DFT results

Calculations on monoclinic LuScTa2O8 (space group P2) (-3% uniaxial strain along [001], other dimensions held) with PBEsol yield a mean nearest-neighbour distance of 1.947 angstrom, a shortest bond length from O to its first coordination sphere of 1.884 angstrom and a longest O–neighbour distance in the first coordination sphere of 2.247 angstrom. With GFN1-xTB (tight binding), we obtain for trigonal ordered In0.5Ga0.5N (space group P3m1) (+0.75% uniaxial strain along [1-100]) (remark: without LO-TO splitting) an ω_max(Γ) of 464 cm⁻¹. Calculations on orthorhombic ordered In0.75Ga0.25Te0.5Se0.5 (space group F222) (+1% uniaxial strain along [001]) with PBEsol yield an energy difference ΔE with respect to the unstrained lattice of 0.230 meV atom⁻¹ and an applied uniaxial stress (σ > 0 for tension) of 0.420 GPa. With PBE, we obtain for Pb3C2Ge (space group P21) an atomic volume of 23.3 Å3/atom. With PBEsol, we obtain for trigonal HgBeS2 (space group P3m1) (remark: doubtful) a ⟨ε_∞⟩ of 7.632. Calculations on orthorhombic BiF3 (space group Pnma) (-4.5% biaxial strain in the (001) plane) with PET-OMAD-S (machine-learned potential) yield an energy difference ΔE with respect to the unstrained lattice of 21.46 meV atom⁻¹ and a mean biaxial stress (tension positive) of -5.287 GPa. With HSE06@PBE, we obtain for a sheet of In3Se2S (+0.5% biaxial strain in its plane) (remark: doubtful) an IP of 6.53 eV. With r2SCAN+D3(BJ), we obtain for rhombohedral LiAgCl2 (space group R3m) (remark: doubtful: it includes the strain energy of another functional's geometry) a ΔH_f of -1.32 eV per atom. With PET-MAD-S 1.6 (machine-learned potential), we obtain for trigonal ordered Sn0.5Ge0.5Pb2 (space group P3m1) a K_0 of 38 GPa. Calculations on trigonal ZrSiC2 (space group P3m1) (-0.8% biaxial strain in the (0001) plane) with r2SCAN yield an atomic volume of 13.2 Å3/atom. Calculations on B1 MgSe with GW (G0W0@PBEsol) yield a calculated direct band gap of 3.883 eV. Experimentally, MgSe (zinc blende, F-43m) has a band gap of 4.05 eV (300 K). Calculations on rhombohedral ordered Ge2.5Si0.5N4 (space group R-3m) with RPBE yield a hole conductivity effective mass (directional harmonic mean) of 0.785 m_0.